reaction NH* → H* + N* on Al/Ni-terminated NiAl(110) precovered with 10.7 O per nm², 0.94 nm² cell / rev-vdW-DF2 (remark: this method missed its lab check on clean surfaces' barriers; the surface itself rearranges; the layer rearranges into a higher form than its reference, and a lower one may exist) / forward barrier Ea,fwd, referenced to the adsorbed reactant: 1.23 eV
InGaZnO₄ with an amorphous structure, Ga atom (bonded to 4 O; 3.66 Å from the defect) at an O vacancy holding one H (charge +1; as H on metal; the missing O was bonded to 1 In and 3 Zn; nearest metals Zn at 1.8 Å, Zn at 2.0 Å, In at 2.2 Å, Zn at 2.6 Å and Ga at 3.3 Å) / DFT-r2SCAN (remark: not checked against measurements; a learned potential made the glass; without the cell's charged background, about 0.2 eV higher per unit of positive charge; with the core hole its sign may differ) / initial-state chemical shift of the Ga 1s binding energy from its mean in the defect-free film: -0.05 eV / initial-state contribution to the Ga 1s binding energy shift, referenced to the same atom with no defect present: 0.06 eV
O vacancy in the vicinity of the a-Al₂O₃/a-HfO₂ interface, 1.0 Å into the amorphous Al2O3 from interface 2, at a site bonded to 2 Al + 1 Hf / HISS (remark: one site in one model; not converged with the cell's size; a lower structure may be missing; the same calculation in HSE06 missed its lab check) / (+2/0) charge transition level above the a-HfO₂ VBM: 4.44 eV
zircon-type HfSiO₄, Ga replacing Hf (Ga_Hf) / r2SCAN with HSE06 band edges (remark: a charge may not be stable; the host's gap may be too narrow; the carriers probably lie mostly on the host's atoms; this method missed its lab check) / charge-state transition level (−/2−) referenced to the VBM: 6.21 eV / charge-state transition level (−/2−) under the CBM: 1.04 eV
freestanding ZrO₂ membrane with (100) faces and 6 cation layers, derived from the polar oIII polymorph (Pca2_1), polar axis c, with 2 HCl taken up on each face per 26 Å² cell / r2SCAN+rVV10 (remark: not checked against measurements; sensitive to the arrangement of H; the k-mesh can miss a band edge) / bulk-referenced electron affinity (average of the two surfaces): 4.45 eV
the gas-phase dissociation RuCpH(CO)2 → RuH(CO)2 + Cp / ωB97M-V//ωB97X-D3(BJ) (remark: not checked against measurements) / bond strength (BDE, 0 K): 4.52 eV
4H-SiC (space group P63mc), Ge on Si's site next to interstitial H, 4H polytype, charge 0, spin 1/2, on the quasi-cubic site of Si, about Cs symmetry, nucleus: Ge with 4 C at 1.95 to 1.96 Å, part of the defect, 2.5 Å from the atom with the most spin / DFT-HSE06 (remark: this charge is never the stable one) / germanium-73 quadrupole coupling constant (QCC): -1.87 MHz / η_EFG: 0.29 / Voronoi spin population of the atom: 0.004 electrons / s contribution to the site's PAW-sphere spin magnetisation: 0.002 electrons / net p-electron spin within the atom's projector augmented-wave sphere: 0.002 electrons
the gas-phase dissociation InF3(OMe2)⁺ (in loosely held pieces) → InF2(OMe2) + F⁺ / ωB97M-V//ωB97X-D3(BJ) (remark: not checked against measurements) / dissociation energy at 0 K: 11.74 eV
wurtzite AlN (0001) film sandwiched between short-circuited SrO-terminated SrNbO₃(001) electrodes, 8 cation planes thick, cubic perovskite SrNbO3 strained to fit the film, abrupt single-domain model / PBEsol on r2SCAN+rVV10 geometries (remark: the same calculation in HSE06 missed its lab check; the electrode is strained by up to 5.7%; an electrode reconstructed; sensitive to spin) / electron barrier height for polarization directed away from the interface: 3.31 eV / EC − EF at the interface that the polarisation points towards: 0.45 eV / Φp (P pointing away from the interface): 0.81 eV / hole Schottky barrier height with polarization pointing toward the interface: 3.66 eV
cyclo[CH₂CH₂CH₂CH₂CH₂CH₂CHCH]* → cyclo[CH₂CH₂CH₂CHCH₂CH₂CHCH]* + H* on Rh(211) / rev-vdW-DF2 (remark: not checked against measurements) / reaction energy E_rxn, non-interacting separate adsorbates: 0.03 eV
anatase phase of TiO₂, (112) film at +3% biaxial strain, space group C2/c, the ideal anatase cell's axes a ≤ b / DFT-PBEsol (remark: the same calculation in r2SCAN+rVV10 missed its lab check; r2SCAN+rVV10 missed a lab check of how strain shifts anatase's soft mode) / soft-mode frequency along the a axis: 204 cm⁻¹ / ω_soft (E ∥ b): 204 cm⁻¹ / soft-mode wavenumber along c: 309 cm⁻¹ / soft-mode fraction of the ionic dielectric constant along a: 0.50 / fractional soft-mode contribution to ε_ion along b: 0.50 / relative contribution of the soft mode to the lattice dielectric constant along c: 0.93
F-43m GaAs with [Se_As] = 1.4×10²¹ cm⁻³ (6.25% of As sites), periodic array of neutral dopants, at the undoped r2SCAN lattice, no spin-orbit coupling / HSE06 on r2SCAN geometries (remark: not checked against measurements) / dopant-induced VB edge shift (host-core reference): -0.123 eV / spectral weight retained by the valence band edge: 98 % / atom-projected weight of Se at the valence band edge EV: 3.4 % / doping-induced conduction band edge shift (aligned at the host cores): -0.185 eV / remaining spectral weight at the bottom of the conduction band: 97 % / selenium character of the conduction band edge: 3.6 %
CH₃CHO(a) → CH₃CO(a) + H(a) on the Ru(0001) facet / r2SCAN+rVV10//rev-vdW-DF2 (remark: the same calculation in rev-vdW-DF2 missed its lab check) / forward barrier Ea,fwd, referenced to the adsorbed reactant: 0.01 eV / ETS − E(gas-phase reactant): -1.44 eV
cation-deficient wurtzite Al₀.₆₇Sc₀.₃₃N with 2.08% of cation sites vacant to compensate Ge on 6.25% of cation sites, stress-free, one quasi-random Al28Sc16Ge3N48 cell / DFT-PBEsol (remark: the same calculation in r2SCAN+rVV10 missed its lab check) / kt2 (electromechanical coupling): 24.0 %
amorphous SiO₂ with 4.1 OH per 100 Å² of surface, reaction [C5H13O2Si]* + Mo(cht)(CO)3 → [C5H13O2Si]Mo(cht)(CO)2* + CO (Mo(cht)(CO)3 = tricarbonyl(cycloheptatriene)molybdenum) at a full inhibitor layer of trimethoxy(propyl)silane (bound by Si(nPr)(OMe)3 + H* → SiC5H13O2* + CH4O; 2.8 per nm²), less one molecule per cell,, 1.45 nm² cell / r2SCAN+rVV10 (remark: not checked against measurements; one patch of a glass that a learned potential made; the slab has a lower form) / reaction energy from the separated reactants to the adsorbed products: 0.72 eV / ΔE_rxn (separated reactants → separated products): 0.84 eV
bare Si(100) slab with p(2×2) dimer buckling, O atom (in C2F3O2; bonded to C, and to Si of the surface; one of 2 alike) of reacted CF3COOH (split into C2F3O2 (on Si) and H (on Si)), coverage 0.85 per nm² / r2SCAN ΔSCF on r2SCAN+rVV10 geometries (remark: not checked against measurements; other products may be lower) / O 1s CLS vs. C-bonded O in gas-phase CF₃COOH: -3.17 eV / initial-state part of BE(O 1s) − BE(1s of C-bonded O in CF₃COOH gas): -0.04 eV / screening term in ΔEB(O 1s) relative to C-bound O in CF₃COOH(g): -3.13 eV
AlN(10-10), with one NH2 on each top Al and one H on each top N, reaction N-H* + ZrCp(NMe2)3 → N-Zr(C5H5)(NMe2)2* + HNMe2 (first ligand exchange), 0.93 nm² cell / transition-state theory on r2SCAN+rVV10 (remark: this method missed its lab check on barriers) / log10 k_ads→TS (k in s⁻¹) at 100 °C: 1.0 / log10 k_ads→TS (k in s⁻¹) at 200 °C: 3.4 / log10 k_ads→TS (k in s⁻¹) at 300 °C: 4.9 / log10 k_ads→TS (k in s⁻¹) at 400 °C: 6.0
the reaction Ir(cyclo[C(CHCH3)CHCHCHCH])(CO)2* → Ir(CO)2* + cyclo[C(CHCH3)CHCHCHCH]* on Ir(111) / RPBE//rev-vdW-DF2 / forward barrier Ea,fwd, referenced to the adsorbed reactant: 0.69 eV
hydroxylated monoclinic HfO₂ (-111) facet with 2.3 terminal OH and 2.3 μ-OH groups per nm², surface Hf atom (bonded to 6 O, and to O of the adsorbate; 1.8 Å below the adsorbate-free surface's top heavy atom) beside the adsorbed product of the step (O)2Hf(C5H5)(NMe2)* + H2O → (O)2Hf(C5H5)(OH)* + HNMe2 (earlier: HfCp(NMe2)3 binds at O-H and loses NMe2 as HNMe2, then the grafted group loses NMe2 as HNMe2 to another O-H), coverage 0.76 per nm² / HSE06 ΔSCF on r2SCAN+rVV10 geometries (remark: its lab check passed, but had no case like this; the product may have lower forms; less sure for a transition metal in a compound) / Hf 4f7/2 chemical shift referenced to the substrate's own Hf 4f7/2 line: 0.11 eV
Zr at the coincidence interface of Ru(0001) with β-Si3N4(0001), most stable site, one solute atom per 1.58 nm², matched at 25:3 surface cells, rotated by 30°, Si3N4 strained by 2.6% and 2.6% / DFT-r2SCAN (remark: an idealized interface, with no sites tried inside the Si3N4) / shortest Zr-N distance from the solute: 2.24 Å / shortest Zr-Ru distance from the solute: 2.62 Å / shortest Zr-Si distance from the solute: 2.76 Å / Bader charge of the zirconium solute: 1.95 e / Voronoi atomic volume of segregated Zr: 14.3 Å3
gaseous La(iPrCp)2, name: bis(isopropylcyclopentadienyl)lanthanum / ωB97M-V//ωB97X-D3(BJ) (remark: not checked against measurements; a ground state's spin is unsure; spin-contaminated) / adiabatic electron affinity (AEA): 0.38 eV / VDE (anion): 0.35 eV
Cu2O(100) with 5.6 bridging OH per nm² (a model of copper's native oxide), reaction [C5H7O2]* + Ru(tmm)(CO)3 → [C5H7O2]Ru(tmm)(CO)2* + CO (Ru(tmm)(CO)3 = tricarbonyl(trimethylenemethane)ruthenium) at a full inhibitor layer of acetylacetone (enol) (bound by Hacac + OH* → C5H7O2* + H2O; 2.8 per nm²), 1.43 nm² cell, gas at 10 Pa / transition-state theory on HSE06-D3(BJ)//r2SCAN+rVV10 (remark: not checked against measurements; an unconfirmed saddle; the separated products may be too high; with estimated vibrations) / log10 of the net rate per site in s⁻¹ at 150 °C, for this reaction in the absence of competing ones: -23.5 / log10 of the net rate per site in s⁻¹ at 250 °C, for this reaction in the absence of competing ones: -19.3 / log10 of the net rate per site in s⁻¹ at 350 °C, for this reaction in the absence of competing ones: -16.4
aqueous conversion of [Ti(NH2O)(OH)3(H2O)] (roughly octahedral, singlet, ligand bound by 1 O on N and 1 amine N) to [Ti(NH2O)(OH)3(H2O)2] (pentagonal bipyramidal, singlet, ligand bound by 1 O on N and 1 amine N), balanced by liquid water; ligand, in any protonation state: hydroxylamine / r2SCAN-D4/SMD//B3LYP-D4 with no outer waters (remark: not checked against measurements) / Gibbs energy change under standard-state conditions at 25 °C: 15.0 kJ mol⁻¹
gas-phase dissociative ionization e⁻ + InCl(OEt) → In(OEt)⁺ + Cl + 2 e⁻ / PBE0-D3(BJ)//ωB97X-D3(BJ) (remark: not checked against measurements) / thermodynamic threshold energy at 0 K: 10.18 eV